Simulation summary

According to harmonic transition-state theory on r²SCAN+rVV10//rev-vdW-DF2, Al(CH$_{3}$)I$_{2}$* dissociation into AlI$_{2}$* and CH$_{3}$* on Mo(321) (remark: the same calculation in rev-vdW-DF2 missed its lab check on barriers; a bond is so stretched that an adsorbate may be little more than its pieces; only an estimate, as no saddle converged; a reactant or product has no intact minimum) has a 300 °C reverse rate constant per site at unit coverages, log10(k/s⁻¹) of 4.0. At the harmonic transition-state theory on r²SCAN+rVV10//rev-vdW-DF2 level, the reaction RhF6* + AlCl3* → RhF5* + AlCl3F* on Al/Rh-terminated RhAl(110) (remark: the same calculation in rev-vdW-DF2 missed its lab check on barriers; only an estimate, as no saddle converged) shows a 300 °C reverse rate constant per site at unit coverages, log10(k/s⁻¹) of -23.6. At the harmonic transition-state theory on rev-vdW-DF2 level, the reaction Cu(C2H4)* → Cu* + C2H4* on Al-terminated θ-CuAl2(001) (remark: this method missed its lab check on barriers; the surface itself rearranges) shows a 300 °C reverse rate constant per site at unit coverages, log10(k/s⁻¹) of 10.0. According to harmonic transition-state theory on rev-vdW-DF2, the elementary step SiH$_{3}$SiH$_{2}$* → SiH$_{3}$* + SiH$_{2}$* on Si-terminated IrSi(011) (b < a < c setting) (remark: this method missed its lab check on barriers; further bonds break past the saddle) has a 300 °C reverse rate constant per site at unit coverages, log10(k/s⁻¹) of 0.1. At the harmonic transition-state theory on RPBE//rev-vdW-DF2 level, SiI$_{3}$OH* → SiI$_{2}$OH* + I* on the Si-terminated tetragonal WSi$_{2}$(112) surface shows a 300 °C reverse rate constant per site at unit coverages, log10(k/s⁻¹) of -0.6 and a log10 of the fraction of gas-phase collisions with the surface that lead to reaction at 300 °C of -8.2. At the harmonic transition-state theory on r²SCAN+rVV10//rev-vdW-DF2 level, the reaction NH3* + Cl* → NH2* + HCl* on Si-terminated CoSi2(111) (remark: the same calculation in rev-vdW-DF2 missed its lab check on barriers) shows a 300 °C reverse rate constant per site at unit coverages, log10(k/s⁻¹) of 9.4. At the harmonic transition-state theory on rev-vdW-DF2 level, the reaction H2* → 2 H* on Al-terminated RuAl(100) precovered with 7.4 Al per nm² (1.07 nm² cell) (remark: this method missed its lab check on clean surfaces' barriers) shows a 300 °C reverse rate constant per site at unit coverages, log10(k/s⁻¹) of 7.6 and a log10 of the fraction of gas-phase collisions with the surface that lead to reaction at 300 °C of -7.1. At the harmonic transition-state theory on RPBE//rev-vdW-DF2 level, the reaction SiI3OC(CH3)(CHC(CH3)(O))* → acac* + SiI3* on Ni/Si-terminated NiSi(111) (acac: acetylacetonate) (remark: only an estimate, as no saddle converged) shows a 300 °C reverse rate constant per site at unit coverages, log10(k/s⁻¹) of -3.6 and a log10 of the fraction of gas-phase collisions with the surface that lead to reaction at 300 °C of -11.5. According to harmonic transition-state theory on optB88-vdW//rev-vdW-DF2, Ru(PF$_{2}$)$_{2}$(PF$_{3}$)$_{2}$* dissociation into Ru(PF$_{2}$)$_{2}$(PF$_{3}$)* and PF$_{3}$* on Ru(0001) (remark: the same calculation in rev-vdW-DF2 missed its lab check on barriers; a ligand is bound by another atom than usual) has a 300 °C reverse rate constant per site at unit coverages, log10(k/s⁻¹) of 3.4. At the harmonic transition-state theory on r²SCAN+rVV10//rev-vdW-DF2 level, the surface reaction Ti(CH$_{2}$)Cl$_{3}$(a) → TiCl$_{3}$(a) + CH$_{2}$(a) over Al-terminated TiAl(110) (γ phase) (remark: the same calculation in rev-vdW-DF2 missed its lab check on barriers; the energy of spin polarization is rev-vdW-DF2's; the saddle has no imaginary mode on a rigid slab; the slab's lower magnetic state isn't used) shows a 300 °C reverse rate constant per site at unit coverages, log10(k/s⁻¹) of 7.6. At the harmonic transition-state theory on r²SCAN+rVV10//rev-vdW-DF2 level, I atom transfer from adsorbed SiICH3 to the Si-terminated (112) surface of tetragonal MoSi2, leaving SiCH3* (remark: the same calculation in rev-vdW-DF2 missed its lab check on barriers; the surface itself rearranges; the saddle is mainly another motion than the bond's breaking) shows a 300 °C reverse rate constant per site at unit coverages, log10(k/s⁻¹) of 7.1. According to harmonic transition-state theory on rev-vdW-DF2, the reaction between surface-bound HCl and O that leaves OH and Cl adsorbed on a PtSi(011) surface terminated by silicon (axis lengths b < a < c) (remark: this method missed its lab check on barriers; no saddle, as the path falls straight to the products) has a 300 °C reverse rate constant per site at unit coverages, log10(k/s⁻¹) of -6.3. At the harmonic transition-state theory on r²SCAN+rVV10//rev-vdW-DF2 level, iodine transfer from adsorbed SiI$_{2}$N(C(CH$_{3}$)(NCH$_{3}$))(CH$_{3}$) to the Ni-terminated δ-Ni$_{2}$Si(100) surface (b < a < c cell) leaving adsorbed SiIN(C(CH$_{3}$)(NCH$_{3}$))(CH$_{3}$) (remark: the same calculation in rev-vdW-DF2 missed its lab check on barriers; an adsorbate has partly split) shows a 300 °C reverse rate constant per site at unit coverages, log10(k/s⁻¹) of 1.1. According to harmonic transition-state theory on optB88-vdW//rev-vdW-DF2, the elementary step MoO(NH$_{3}$)Cl$_{4}$* → MoO(HCl)(NH$_{2}$)Cl$_{3}$* on β-Mo$_{2}$N(001) with Mo/N termination (remark: the same calculation in rev-vdW-DF2 missed its lab check on barriers; a lower minimum than the products' lies just after the saddle) has a 300 °C reverse rate constant, log10(k/s⁻¹) of 10.2. At the harmonic transition-state theory on rev-vdW-DF2 level, *TaCl$_{4}$ → *TaCl$_{3}$ + *Cl on Al$_{3}$Ta(110) (Al-terminated) (remark: this method missed its lab check on barriers) shows a 300 °C reverse rate constant per site at unit coverages, log10(k/s⁻¹) of 8.5. At the harmonic transition-state theory on optB88-vdW//rev-vdW-DF2 level, the reaction Al(CH3)2* → Al(CH3)* + CH3* on Al/Ni-terminated NiAl(110) precovered with 6.4 CH per nm² (0.94 nm² cell) (remark: the same calculation in rev-vdW-DF2 missed its lab check on clean surfaces' barriers; the layer rearranges into a lower form than its reference; the layer has a lower arrangement that the search missed) shows a 300 °C reverse rate constant per site at unit coverages, log10(k/s⁻¹) of 12.2.